DFT results

GaN, Cd–In complex (Cd(Ga)–In(Ga)), charge +1, spin 1, about C1 symmetry, nucleus: Ga with 4 N at 1.93 to 1.95 Å, 5.19 Å from the atom with the most spin by r2SCAN on HSE06 geometries (remark: the isotropic part lacks core polarization; in a test radical the isotropic part was over 25% off the all-electron value) => ⁶⁹Ga isotropic hyperfine coupling -35.5 MHz, anisotropic part (A∥ − a_iso)/2 of the ⁶⁹Ga hyperfine interaction 0.80 MHz